Computed values

- Ir2CoNi5Si8 (Pm): vdW-DF-cx electronic DOS in a window of about ±0.4 eV centered on the Fermi energy 0.323 states/eV per atom